First-principles data

Calculations on a lone NO molecule on free-standing monolayer h-BN with a 10-atom double-hexagon pore, one H bonded to each of its 8 edge atoms (the relaxed defect's two sides differ, and one is called the upper, in its physisorption well on the way out below) with r2SCAN+rVV10 yield a height of its centre of mass above the sheet's mid-plane of -1.99 Å, an in-plane separation between the molecular center of mass (COM) and the center of the defect of 0.06 Å, an angle between the line from the molecule's N to its O and the normal that points away from the sheet of 24 degrees, an atoms-in-molecules (AIM) net charge of the molecule of -0.01 e, a shortest contact distance d_min from N in the molecule to H in the sheet of 2.48 Å and a shortest N···N contact distance, guest molecule to sheet of 3.26 Å.